* free-standing (111) slab of monoclinic (P21/c) HfO$_{2}$ with 6 cation layers, bare, defects per 49 Å²: 2 Al on Hf and 1 V_O, dopant position: cation layer 2 (surface = 1): r2SCAN+rVV10 (remark: this method missed its lab check) energy change on moving Al from the slab center to the given site (negative if downhill) -0.484 eV per Al
* tin [I4$_{1}$/amd], white-tin-type structure, (010)[100] shear, other stresses relaxed: DFT (r2SCAN) stored elastic energy under 15.8% shear deformation 54.5 meV/atom, stored elastic energy under 16.2% shear deformation 57.4 meV/atom, stored elastic energy under 16.6% shear deformation 59.6 meV/atom, stored elastic energy under 17.5% shear deformation 64.0 meV/atom
* GaN [P63mc], Sc on Ga's site at the perfect basal screw dislocation, Burgers vector 1/3⟨11-20⟩, line along ⟨11-20⟩, core structure: shuffle set, in the middle of a six-membered ring, one defect per 12.7 Å of line: DFT (r2SCAN) shortest bond length of Sc at the dislocation core in the 0 charge state 2.10 Å, Löwdin charge on Sc at the dislocation core in charge state 0 1.28 e, distance of the lowest-energy site from the dislocation core centre, charge state 0 1.3 Å, ΔV/V (Voronoi) of its most favorable site in the clean core (q = 0) 2.1 %
* 4H-silicon carbide [P6$_{3}$mc], B-for-Si substitution paired with a Sc-for-Si substitution (BSi–ScSi), 4H polytype, charge 0, C1 symmetry, local vibrational mode: the 3rd highest of 3, mostly of atoms other than the defect's B, in a phonon gap: DFT (r2SCAN) fractional contribution to the mode kinetic energy from a C neighbour 1.84 Å away from the B of the defect 0.40, fractional contribution to the mode kinetic energy from a C neighbour 1.61 Å away from the B of the defect 0.13, fractional contribution to the mode kinetic energy from a C neighbour 1.67 Å away from the B of the defect 0.04, fractional contribution to the mode kinetic energy from a C neighbour 1.68 Å away from the B of the defect 0.04, fractional contribution of the defect's boron atom to the kinetic energy of the mode 0.03
* amorphous In-Ga mixed oxide with a molar In-to-Ga ratio of 2:1, O atom (bonded to 2 In and 1 Ga; to 3 In and 1 Ga without the defect; 2.78 Å from the defect) at an O vacancy with one H 2.6 Å away (charge -1; as H on metal; the missing O was bonded to 3 In and 1 Ga; the metals nearest to the vacant site are In at 1.7 Å, Ga at 2.2 Å, In at 2.2 Å, Ga at 2.5 Å and Ga at 3.5 Å): DFT (r2SCAN) (remark: such values missed their lab check; a learned potential made the glass; metals trap two of the electrons, and in HSE06 such forms are almost never as stable as charge +1) oxygen-17 quadrupolar coupling C_Q 4.47 MHz, EFG asymmetry parameter η 0.57
* hydroxylated monoclinic ZrO2(-111), with 4.5 bridging OH per nm², surface Zr atom (bonded to 6 O, and to N of the adsorbate; 1.3 Å below the adsorbate-free surface's top heavy atom) beside the adsorbed product of the step O-H* + O-Hf(NMe2)3* → (O)2Hf(NMe2)2* + HNMe2 (earlier: Hf(NMe2)4 binds at O-H and loses NMe2 as HNMe2), coverage 0.75 per nm²: PBEsol ΔSCF on r2SCAN+rVV10 geometries (remark: its lab check passed, but had no case like this; its calibration, in a metal, may not carry over; the product may have lower forms; less sure for a transition metal in a compound) Zr 3d5/2 binding energy (referenced to the vacuum level of the adsorbate-free surface, calibrated to one measured line) 185.67 eV
* reactant complex of the gas-phase abstraction Cu(P(CH3)3)Cp + Cl → Cu(P(CH2)(CH3)2)Cp + HCl, calculated as a doublet: PBE0-D3(BJ)//ωB97X-D3(BJ) (remark: not checked against measurements) relative enthalpy at 298 K (vs. separated reactants) -236.7 kJ/mol
* Au_6/(2×1)-O/Mo(110) (θ_O = 0.5 ML, O at 3-fold hollow sites), lowest-energy geometry found, no chemical reaction with the support: RPBE (remark: the same calculation in r2SCAN+rVV10 missed its lab check; a larger cell may hold a lower, longer shape) per-atom dissociation energy of the supported cluster into isolated adatoms -0.02 eV, energy required to detach a single atom from the cluster onto the bare surface as an isolated adatom -0.23 eV, ΔE per atom relative to bulk metal 0.26 eV, E$_{b}$/n relative to isolated gas-phase atoms (positive = bound) 2.20 eV, dissociation energy into adsorbed 4-atom and 2-atom clusters -0.43 eV, dissociation energy into adsorbed 3-atom and 3-atom clusters -0.78 eV
* amorphous indium gallium zinc oxide with an atomic ratio of In:Ga:Zn = 1:4:1, O atom (neighbours Ga at 1.85 Å (which has 4 O), Ga at 1.87 Å (4 O), In at 2.28 Å (6 O); 2.49 Å from the defect) at an O vacancy (charge 0; the missing O was bonded to 2 Ga and 1 Zn; nearest metals Ga at 1.6 Å, Zn at 1.7 Å, Ga at 2.2 Å, Ga at 2.6 Å and In at 3.3 Å), convolved with a 1 eV broadening function, energies calibrated on the observed peak of ZnO: r2SCAN with a full core hole (remark: not checked against measurements; a learned potential made the glass) σ$_{peak}$ (O K-edge absorption, 1st of 3 peaks) 1.32 Mb, σ$_{peak}$ (O K-edge, 2nd of 3 peaks) 0.58 Mb, oxygen K-edge X-ray absorption cross section at peak 3 of 3 0.54 Mb
* the aqueous cleavage of the Si-F bond of Si(OH)3-F by acid hydrolysis with H3O⁺, 6 further explicit waters, etchant at 1 mol/L, associative path: r2SCAN-D4/SMD//B3LYP-D4 (remark: this method missed its lab check; the change with temperature is unreliable; probably too high, as the hydronium must stay beside the bond) log₁₀(k$_{TST}$/s⁻¹) per bond (80 °C, [etchant] = 1 M) 1.4, log₁₀(k$_{TST}$/s⁻¹) per bond (160 °C, [etchant] = 1 M) 1.4
* carbon [Fd$\bar{3}$m], S substitutional (SC), charge -1, spin 1/2, about C2v symmetry, nucleus: C with 4 C at 1.54 to 1.55 Å, 4.57 Å from the atom with the most spin, mean of 2 alike: r2SCAN on HSE06 geometries (remark: probably depends on the cell's size) ∫(ρ↑ − ρ↓) dV over the atom's Voronoi cell 0.004 electrons
* O_i in a-In-Zn-O (In:Zn = 5:1), where, in charge state 0, a peroxide bond joins an O lying 2.26 and 2.33 Å from two In atoms to an O lying 2.06 Å from Zn and 2.29 and 2.36 Å from two In atoms: HSE06 (relaxed in HSE06) (remark: a learned potential made the glass; not checked against measurements, and a related check on crystals missed; one site in one model; includes a lasting rearrangement of the glass; a lower form of another sort isn't counted) double acceptor level (-/2-) below E$_{c}$ 0.99 eV, double acceptor level (-/2-) above E$_{v}$ 0.85 eV
* hafnium oxide [Pca2$_{1}$], Ta-for-Hf substitution paired with an Y-for-Hf substitution (TaHf–YHf), most stable geometry for each charge state: DFT (r2SCAN) (remark: not checked against measurements) acceptor level (0/-) above E$_{v}$ 4.09 eV, d(E$_{T}$ − E$_{V}$)/dp, 0/-1 level 14 meV/GPa, pressure derivative of the (0/-1) level depth below the conduction-band minimum -3 meV/GPa
* a-ZnSnO$_{3}$, reaction Sn-O + H2 → Sn-H + H-O of one molecule with one Sn-O bond, after reaction, 2.09 Å bond chosen as representative, attacked SnO_6 site, leaving O bound to 2 Sn and 1 Zn at 98° and 108° to the reacting bond: r2SCAN+rVV10 (remark: a learned potential made the glass; other bonds change too; reducing the cations instead may be far more favourable) separation between the Sn under attack and the departing O 3.00 Å, Sn···H separation of the attacked centre and the guest molecule's attacking atom 1.71 Å, internuclear distance r between the attacking and transferred H atoms of the molecule 1.19 Å, O(leaving)–H(transferred) distance 0.99 Å
* the reaction 1/2 [ScCl3]2(g) + 5/2 SiH2Cl2(g) → ScSi(s) + 3/2 SiHCl3(g) + 7/2 HCl(g): r2SCAN+rVV10//rev-vdW-DF2 (remark: this method missed its lab check, putting depositions too far uphill) ΔE$_{elec}$ of reaction 3.98 eV, Δ$_{r}$G at 200 °C, p$_{i}$ = 1 bar for every gas 2.92 eV, Δ$_{r}$G at 300 °C, p$_{i}$ = 1 bar for every gas 2.71 eV, Δ$_{r}$G at 400 °C, p$_{i}$ = 1 bar for every gas 2.51 eV
* aqueous conversion of [Hf(C7H4O3)(OH)2(H2O)3] (distorted capped trigonal prismatic, singlet, ligand bound by 1 carboxyl O and 1 phenolic O) to [Hf(C7H4O3)(OH)2(H2O)2] (octahedral, singlet, ligand bound by 1 carboxyl O and 1 phenolic O), balanced by liquid water; ligand, in any protonation state: salicylate: r2SCAN-D4/SMD//B3LYP-D4 with no outer waters (remark: not checked against measurements) standard ΔG at 25 °C -12.4 kJ/mol